First-principles data

r2SCAN+rVV10 run on PH3 adsorbed on hydroxylated α-quartz SiO2(0001) with 9.7 geminal OH groups per nm², coverage 0.70 × 10¹⁴ cm⁻², molecular state (remark: this method missed its lab check) finished: adsorption energy (negative if bound) = -0.25 eV